Calculated properties

Formula, Symmetry, Theory, Remark, Energy of mixing from PbCaZnS3 and SrCaZnS3 in the Cmcm structure [meV/atom]
SrPbCa2Zn2S6, Amm2, DFT (r2SCAN), doubtful: the cell and its end members may not have kept one structure, 0.320